Computed values

With r2SCAN meta-GGA, we obtain for the (001) facet of tetragonal NbZr<sub>4</sub>C<sub>4</sub> [I4/m, #87] (t<sub>film</sub> = 7.0 Å) an average nearest-neighbour interatomic distance of 2.216 Å, a slab thickness between the outermost nuclei of 4.725 Å and a minimum nearest-neighbour distance of 2.194 Å. With PET-OMAD-S (machine-learned potential), we obtain for orthorhombic InPd<sub>3</sub>Ag<sub>3</sub>Sb [Imm2, #44] a V/N of 17 A^3/atom. With r2SCAN meta-GGA, we obtain for a neutral Pd monovacancy (V<sub>Pd</sub>) (next to 10 Ni and 2 Pd) in monoclinic Ni<sub>7</sub>Pd<sub>3</sub> [C2/m, #12] (30 atoms/cell) a D(E) averaged from about 0.4 eV below to about 0.4 eV above E<sub>F</sub> of 1.096 states/eV per atom, a spin polarization around the Fermi energy of -74.22 % and a largest atomic spin magnetic moment of 0.875 Bohr magnetons. With r2SCAN meta-GGA, we obtain for Se substituting for P (4-fold site) in BaYMn4P4 [P4/mmm] (1 in 16) a cell length a of 3.772 Å, a c lattice constant of 11.85 Å, a doped-site bond distance d<sub>avg</sub>, averaged over the 4 nearest neighbours of 2.501 Å and a change in cell volume per atom of 1.136 %.